Simulation summary

crystal, space group, case, measured, theory, result
rock salt LiCl, -, -, "a = 5.11 Å (NaCl type, derived from density with Avogadro number 6.2e23, from measured density), density 2.068 g/cm³ (single crystal, 295 K)", DFT-r2SCAN, lattice constant a 5.091 Å; density 2.134 g/cm³; mean distance to the nearest neighbour 2.546 Å; shortest distance from Cl to its first shell of neighbours 2.546 Å; longest distance from Cl to its first shell of neighbours 2.546 Å
L12 Ni3Ge, Pm-3m, +0.8% uniaxial strain along [111], "unstrained Ni3Ge (ordered Cu3Au type, Pm-3m): a = 3.57 Å", DFT-PBEsol, lattice constant a 3.530 Å; density 9.393 g/cm³; mean distance to the nearest neighbour 2.487 Å; shortest distance from Ge to its first shell of neighbours 2.487 Å; longest distance from Ge to its first shell of neighbours 2.504 Å; mean transverse strain -0.207 %
Ti2CSn MAX phase, -, -, "a = 3.16, c = 13.68 Å, density 6.36 g/cm³", DFT-PBEsol, lattice constant a 3.140 Å; lattice constant c 13.63 Å; density 6.463 g/cm³; mean distance to the nearest neighbour 2.325 Å
hexagonal La2O2S, P-3m1, +3% biaxial strain in the (0001) plane, "unstrained La2O2S (Ce2O2S type, P-3m1): a = 4.052, c = 6.941 Å; unstrained La2O2S (P-3m1): density 5730 kg/m³", DFT-PBEsol, lattice constant a 4.136 Å; lattice constant c 6.691 Å; density 5.727 g/cm³; mean distance to the nearest neighbour 2.477 Å; shortest distance from La to its first shell of neighbours 2.338 Å; longest distance from La to its first shell of neighbours 2.464 Å
rhombohedral ordered Ga0.5Al0.5N, R-3m, -, -, DFT-PBEsol, lattice constant a 2.925 Å; lattice constant c 14.33 Å; density 5.849 g/cm³; mean distance to the nearest neighbour 2.055 Å
AlBNAs, R3m, +1.6% biaxial strain in the (10-10) plane, -, DFT-r2SCAN, lattice constant a 3.249 Å; lattice constant c 16.51 Å; density 4.137 g/cm³; mean distance to the nearest neighbour 1.804 Å; shortest distance from As to its first shell of neighbours 2.049 Å; longest distance from As to its first shell of neighbours 2.065 Å
hcp Mg, -, at a pressure of 4 GPa, "Mg (hex, P63/mmc) at ambient pressure: a = 3.21 Å, density 1.74 g/cm³", DFT-PBEsol, lattice constant a 3.095 Å; lattice constant c 4.959 Å; density 1.962 g/cm³; mean distance to the nearest neighbour 3.056 Å; shortest distance from Mg to its first shell of neighbours 3.056 Å; longest distance from Mg to its first shell of neighbours 3.095 Å
Y2C, R-3m, at 6 GPa, "Y2C (anti-CdCl2 type, R-3m) at ambient pressure: a = 3.617, c = 17.96 Å", DFT-PBEsol, lattice constant a 3.482 Å; lattice constant c 17.58 Å; density 5.120 g/cm³; mean distance to the nearest neighbour 2.412 Å; shortest distance from C to its first shell of neighbours 2.412 Å; longest distance from C to its first shell of neighbours 2.412 Å